Computed values

- clean GaN(10$\bar{1}$0) but for one Sc atom in the closest like top site not directly bonded to the site, reaction H* + H* → H2(g) (recombinative desorption) at two bonded surface atoms (Ga-H and N-H), 1.32 nm² cell: r²SCAN+rVV10 Bader charge of the reacting Ga atom at the transition state 1.61 e, Bader charge of the reacting N atom at the transition state -1.57 e